DFT results

YGaSn2(151) (space group Cmcm, orthorhombic) | r²SCAN | surface energy: 0.79 J/m2
Ni(BF4)F (space group C2/c), (110) surface | r2SCAN+U+rVV10 | surface energy: 0.37 J/m2
Y4GaThS4 (space group I4/m), (310) surface | PBEsol | surface energy: 0.79 J/m2
AlSb (space group Pm-3n), (221) surface | r2SCAN+rVV10 | surface energy: 0.43 J/m2
Ba2Si5N8(112) (space group Pmn21, orthorhombic) | r²SCAN (remark: may be polar) | surface energy: 1.91 J/m2
ScHfRe3Al (space group P63mc), (10-11) surface | PBEsol | surface energy: 2.80 J/m2
LiInHf2S6(110) (space group I41/amd, tetragonal) | r2SCAN+rVV10 | surface energy: 0.68 J/m2
NiPd3(103) (space group P4/mmm, tetragonal) | r²SCAN | surface energy: 1.69 J/m2
InSbSe(01-15) (space group P3m1, trigonal) | r²SCAN (remark: perhaps lowered by a distortion) | surface energy: 0.44 J/m2
Ge3Si5B20(1-12) (space group P1, triclinic) | r²SCAN (remark: may be polar) | surface energy: 2.48 J/m2
ScHf5Pd16Si7(213) (space group I4mm, tetragonal) | r²SCAN | surface energy: 1.80 J/m2
K3LaF6(100) (space group Ia-3, cubic) | r2SCAN+rVV10 | surface energy: 0.44 J/m2
MgNb2Ir2Zn3(112) (space group I-42d, tetragonal) | r²SCAN (remark: may be polar) | surface energy: 1.97 J/m2
SrCoGe3 (space group I4mm), (103) surface, no spin | r²SCAN | surface energy: 1.07 J/m2
NbPt5Si(001) (space group P4/mmm, tetragonal) | r2SCAN+rVV10 | surface energy: 1.75 J/m2
AgMg26Se26At(31-1) (space group Cm, monoclinic) | r²SCAN | surface energy: 0.51 J/m2
Sc2TiAl6(116) (space group I41/amd, tetragonal) | r²SCAN | surface energy: 1.51 J/m2
MnRhB2(100) (space group P21/c, monoclinic) | r²SCAN | surface energy: 1.81 J/m2
K2Dy4Cu4S9(10-1) (space group C2/m, monoclinic) | r²SCAN | surface energy: 0.65 J/m2
GdAl2 (space group Fd-3m), (100) surface | r²SCAN | surface energy: 1.42 J/m2
TiVO3(0001) (space group R3c, rhombohedral) | r2SCAN+U (remark: may be polar) | surface energy: 1.55 J/m2
Li4Ta3Mo4Re3N16(311) (space group Amm2, orthorhombic) | r²SCAN (remark: may be polar) | surface energy: 2.28 J/m2
Gd3TaO4N2(110) (space group Cmc21, orthorhombic) | r²SCAN | surface energy: 0.98 J/m2
Ti2Al5Ge(101) (space group Cmmm, orthorhombic) | PBEsol | surface energy: 1.54 J/m2